solid Fe(C14H14O) (C14H14O has SMILES CC(CC([O-])=C1C=CC=C1)c1cc[cH-]c1) (molecular crystal, space group P212121, 4 formula units per primitive cell) was studied in rev-vdW-DF2 (remark: this method missed its lab check on differences between like compounds), where its change in zero-point vibrational energy (ZPVE) upon sublimation equals -4.1 kJ/mol.
The band of the Hf-O stretch of O bonded to C and Hf (mixed with the rock of CH3 bonded to C; skeletal bend at CH bonded to two C and O; 2 modes per cell) at the reacting site after the step O-H* + Hf(OiPr)4 → O-Hf(OiPr)3* + iPrOH on α-cristobalite SiO2(101) surface with 4.9 single silanol groups per nm² (1.6 nm² cell) was studied in rev-vdW-DF2 (remark: the product may have lower forms), where its average length of the bonds undergoing the stretching vibration equals 2.010 angstrom.
Within optB88-vdW//rev-vdW-DF2, SiH4 adsorbed on (111)-oriented, Ni/Si-terminated NiSi after prior adsorption of 2.6 PF3 per nm² (1.16 nm² cell) (remark: the same calculation in rev-vdW-DF2 missed its lab check on clean surfaces) is found to have a ΔE_ads (negative for stable adsorption) of -0.38 eV and an adsorption energy difference from the bare surface (positive if weaker) of -0.07 eV.
Within DFT (r2SCAN), Ta on Re's site at the I2 stacking fault on (0001) in Re (P63/mmc) (remark: this method missed its lab check) is found to have a change in fault energy per 1% of sites, estimated for a dilute random solid solution of -33.0 mJ/m².
Within PBEsol on rescaled r2SCAN geometries, a single N atom inserted into amorphous TiN (mean over cells, without zero-point energy) (remark: not checked against measurements; a most stable site has a host atom moved to another place, and a lower one may have been missed; a learned potential made the glass) is found to have a solution energy per atom at the most stable site relative to N2 gas of -2.22 eV.
Within DD-RSH-CAM, the point defect Bi(Se) in monoclinic arsenic(III) selenide (P21/c, #14) (on the 4e site with 2 As neighbours at a mean 2.45 Å) (remark: spin-orbit coupling matters here, and is left out; this method missed its lab check) is found to have a transition level ε(+/0) measured from the VBM of 0.70 eV, a donor ionization energy (+/0) of 1.46 eV, an acceptor ionization energy (0/-) of 1.21 eV and a transition level ε(0/-) measured down from the CBM of 0.95 eV.
Zr on Ga's site next to a vacancy of Ga in beta-Ga2O3 (C2/m) (on the Ga site with 4 O neighbours at a mean 1.84 Å and the Ga site with 4 O neighbours at a mean 1.84 Å, net spin 2 μB at charge +2 and 1 μB at charge +1) was studied in DFT (r2SCAN) (remark: the same atoms are lower as another defect; one charge is never the lowest (negative U); the spin is unsure; the pair isn't bound at some charges; the host also self-traps holes; such energies were too low in their lab check), where its vertical valence-band-to-defect transition energy, initial charge +2 equals 2.51 eV.
Within DFT (r2SCAN), a Ga atom (bonded to 4 O at 1.83 to 1.88 Å) (the lower in coupling of 2 such) in amorphous Ga-Zn oxide (Ga:Zn = 1:1) (defect-free, quenched sample 3) (remark: such values missed their lab check; a learned potential made the glass) is found to have a ⁷¹Ga quadrupolar coupling constant C_Q of 10.4 MHz and a quadrupolar asymmetry of 0.76.
Within DFT (PBEsol), tetragonal niobium trialuminide (NbAl3) (I4/mmm, #139) (D022 structure, in shear on (001) along [110], other stresses relaxed) (remark: past the first instability in r2SCAN) is found to have a shear component of the Cauchy stress at an imposed shear strain of 21% of 17.2 GPa, a shear component of the Cauchy stress at an imposed shear strain of 24.5% of 17.6 GPa, a shear component of the Cauchy stress at an imposed shear strain of 28% of 17.3 GPa and a shear component of the Cauchy stress at an imposed shear strain of 31.5% of 16.9 GPa.
The point defect Cu(Ga) in cubic Al3GaP4 (P-43m, #215) (an ordered alloy, with the pure elements as reservoirs) was studied in r2SCAN with HSE06 band edges (remark: not checked against measurements), where its midgap formation energy equals 2.25 eV and its stable charge state q at midgap E_F equals -1 e.
An N vacancy (charge +1; 0.9 Å into the GaN from the interface at the N face (000-1) of GaN; nearest its centre are Ga at 1.9 Å, Ga at 1.9 Å and Ga at 1.9 Å) in a stack of Al2O3/GaN(0001) stack was studied in PBEsol on HSE06 geometries (remark: atoms' shifts narrowly missed their lab check; one small model of the interface; the glass has partly ordered), where its mean initial-state Ga 2p core-level shift (CLS) in binding energy due to the defect for 2 atoms at 1.9 Å from its centre (lower in value of 2 inequivalent sets there) equals 0.79 eV, its initial-state Ga 2p BE shift due to the defect for the atom with the higher of 2 distinct values 1.9 Å from its center equals 0.89 eV, its Al 2p ΔBE due to the defect (initial state, single atom, r = 2.5 Å from the defect centre) equals 0.53 eV, its O 1s ΔBE due to the defect (initial state, single atom, r = 2.6 Å from the defect centre) equals 0.87 eV, its O 1s ΔBE due to the defect (initial state, single atom, r = 2.7 Å from the defect centre) equals 0.60 eV and its O 1s ΔBE due to the defect (initial state, single atom, r = 2.8 Å from the defect centre) equals 0.81 eV.
Within HSE06-D3(BJ)//r2SCAN+rVV10, the etch step (*Ge)SiI3 + H2O(g) → *GeH + SiI3(OH)(g) (H2O breaking the last Si-Ge back bond) on H-terminated Ge(111) (one H per surface Ge atom) (1.25 nm² cell) (remark: its k-points omit Γ, so the gap may be too wide) is found to have a calculated E_g of the thin slab before reaction, surface states included of 1.82 eV, a slab HOMO energy vs. vacuum before the reaction step of -5.10 eV, an E_LUMO (slab, before reaction, vs. vacuum) of -3.28 eV, a calculated transition-state bandgap of the thin slab with surface states of 1.29 eV, a calculated E_g (thin slab with surface states, after the step, any gaseous product desorbed) of 1.82 eV and a highest occupied energy level of the slab relative to vacuum after the reaction step and removal of any gaseous product of -4.87 eV.
The band of the rock of CH3 bonded to C (the highest in wavenumber of 3 such; one mode per cell) at the reacting site after the step O-AlMe(OiPr)* + H2O → O-Al(OH)(OiPr)* + CH4 (earlier: AlMe2(OiPr) monomer binds at O-H and loses Me as CH4) on a-InGaZnO4 surface at a coverage of 6.9 OH/nm² (1.2 nm² cell) was studied in r2SCAN+rVV10 (remark: such values missed their lab check in r2SCAN+rVV10; one small patch, and a learned potential made the glass; the product may have lower forms), where its band position (harmonic approximation) equals 1197 cm⁻¹ and its harmonic wavenumber after deuteration (H → D) equals 1020 cm⁻¹.
A PKA on the Ga sublattice of GaInAs2 (CuAu-ordered zinc blende structure, bonded to 4 As, 144-atom cell at 0 K, kicked along [-0.41 -1 -0.02], 41° from pointing at a bonded neighbour, on a line that passes 1.3 Å from the As atom 4.7 Å ahead, one trajectory after a recoil of 24.8 eV) was studied in PBEsol on r2SCAN geometries (remark: not checked against measurements), where its max. PE over trajectory frames (perfect lattice taken as zero) equals 16.04 eV.
A nearest-neighbor Ti(Si)–V(N) pair in β-silicon nitride (on the N site with 3 Si neighbours at a mean 1.73 Å, net spin 1 μB at charge 0 and 0 μB at charge -1) was studied in DD-r2SCAN, where its acceptor ionization energy (0/-) equals 3.43 eV and its transition level ε(0/-) measured down from the CBM equals 3.52 eV.
Within optB86b-vdW, a vertical stack of monolayer SnSe2 (top) and polar monolayer CuInP2Se6 (bottom) (√3×√3 on 1×1 cells, rotated by 30°, the polar layer strained to fit, as the polar layer's dipole switches from away from SnSe2 to toward it) (remark: not checked against measurements; sensitive to the choice of valence shells) is found to have an area-normalised change in total energy of -0.88 meV/Å².